First-principles data

crystal; case; functional; remark; result
gaseous SnF4⁺; doublet, cation of: tin tetrafluoride; ωB97X-D3(BJ); -; "shortest center-to-ligand Sn-F distance 1.837 Å; longest Sn(center)–F(ligand) distance 1.974 Å; minimum F-Sn-F angle 61 deg; widest F–Sn–F angle 125 deg"
gaseous SnF4(C2H4)⁻; doublet, anion of: (ethylene)tetrafluorotin; ωB97X-D3(BJ); -; "shortest center-to-ligand Sn-F distance 1.937 Å; longest Sn(center)–F(ligand) distance 1.989 Å; shortest center-to-ligand Sn-C distance 2.173 Å; longest Sn(center)–C(ligand) distance 2.967 Å; smallest C2H4-Sn-F angle 90 degrees; largest C2H4-Sn-F angle 140 degrees"
gaseous SnF4(CO)⁺; doublet, in loosely held pieces, cation of: carbonyltetrafluorotin; ωB97X-D3(BJ); DFT may falsely share the charge between the ion's pieces; "minimum Sn-F distance 1.853 Å; Sn–C interatomic distance 3.395 Å"
gaseous SnF4(AsH3)⁺; doublet, in loosely held pieces, cation of: (arsine)tetrafluorotin; ωB97X-D3(BJ); -; "minimum Sn-F distance 1.865 Å; Sn–As interatomic distance 4.410 Å"